Simulation summary

Within r²SCAN+rVV10, CaZrTi₂O₇ in P1̄, triclinic is found to have a net magnetic moment of 0.0 μB per atom.
CaMnO₃ in R3̄, rhombohedral was studied in r²SCAN+U, where its net magnetic moment equals 0.0 μB per atom.
Within r2SCAN, Hf₅TiC₅ in C2/m, monoclinic is found to have a net magnetic moment of 0.0 μB per atom.
GdMn3V4O12 in Im-3 was studied in r2SCAN (remark: the magnetic order is undecided), where its net magnetic moment equals 0.7 μB per atom.
Within r2SCAN, YCoGe in Pnma, orthorhombic is found to have a net magnetic moment of 0.0 μB per atom.
Gd3Pd4 in R-3 was studied in r2SCAN (remark: the magnetic order is undecided), where its net magnetic moment equals 1.0 μB per atom.
Within r²SCAN+rVV10, rhombohedral C60 polymer (C) is found to have a net magnetic moment of 0.0 μB per atom.
Within HSE06, ordered Ga₀.₂₅Al₀.₇₅N in Pmn2₁, orthorhombic is found to have a net magnetic moment of 0.0 μB per atom.
Within r2SCAN, TiW₂Ge₆ in C222, orthorhombic is found to have a net magnetic moment of 0.0 μB per atom.
Ni3In in P63/mmc was studied in r2SCAN (remark: the magnetic order is undecided), where its net magnetic moment equals 0.0 μB per atom.
TbNb2Fe9 in R-3m was studied in r2SCAN (remark: 4f moments left out), where its net magnetic moment equals 1.5 μB per atom.
antiperovskite Ti₃InC in Pm3̄m, cubic was studied in r2SCAN, where its net magnetic moment equals 0.0 μB per atom.